1. ordered Mg₀.₄Zn₀.₆O [R3m], F_O center (site 4 of 5), 1 in 15: PBE+D3(BJ) (remark: doubtful: it includes the strain energy of another functional's geometry) substitution energy 0.23 eV
2. Ga₂AsN [Cm]: DFT-PBEsol GaN–GaAs mixing energy (P63mc endmembers as reference) 174.6 meV atom⁻¹